Simulation summary

α-cristobalite SiO$_{2}$(101) slab terminated by 2.4 Me3SiO and 2.4 OH groups per nm² of surface, surface C atom (bonded to 3 H, and to S of the adsorbate; 1.0 Å below the adsorbate-free surface's top heavy atom) beside reacted SF4 (split into CH3F3S (with CH3 from the slab, with no bond to the surface) and F (on Si)), at a coverage of 0.61/nm² | r2SCAN on r2SCAN+rVV10 geometries (remark: one of several forms of this termination; other products may be lower) | Bader atomic charge q(C) in the electronic ground state -0.14 e | net Bader charge of the core-ionized carbon atom, core-hole charge included -1.16 e
aminated m-HfO$_{2}$(001) (3.8 μ-NH$_{2}$ nm⁻², 3.8 μ-OH nm⁻²), C atom (in C5HF6O2; bonded to 3 F and C; one of 2 alike) of reacted hexafluoroacetylacetone (enol) (split into C5HF6O2 (on Hf) and H (on O)), at a coverage of 0.95/nm² | r2SCAN on r2SCAN+rVV10 geometries (remark: the surface is metastable, as it has a lower form; other products may be lower) | Bader atomic charge q(C) in the electronic ground state 1.84 e | spread of the C 1s initial-state shifts across like atoms (highest minus lowest) 0.19 eV
(-111)-oriented monoclinic ZrO$_{2}$ after surface hydroxylation (4.5 × 10¹⁴ OH/cm² in bridging sites), C atom (bonded to 3 H and C; one of 4 alike) of intact adsorbed Si(OEt)4, at a coverage of 0.75/nm² | r2SCAN on r2SCAN+rVV10 geometries (remark: a bond of the surface opens) | Bader atomic charge q(C) in the electronic ground state 0.04 e | net Bader charge of the core-ionized carbon atom, core-hole charge included -1.10 e | ΔN$_{Bader}$ of the adsorbate (core-hole state minus ground state, overestimates charge transfer) 0.11 | spread of the C 1s initial-state shifts across like atoms (highest minus lowest) 0.46 eV
bare β-Si3N4(0001), C atom (bonded to 2 F and 2 C; C-F 1.31 to 1.42 Å, C-C 1.57 Å) of intact adsorbed octafluorocyclobutane, coverage 0.67 per nm² | r2SCAN on r2SCAN+rVV10 geometries (remark: the surface is metastable, as it has a lower form; at best metastable, as a reacted form is lower) | Bader atomic charge q(C) in the electronic ground state 1.20 e